Formula	Space group	Case	Functional	Theoretical band gap [eV]
Ta5Ru	Cmmm, No. 65	under uniaxial strain of +1.5% in the [100] direction	PBEsol+DMFT	0.00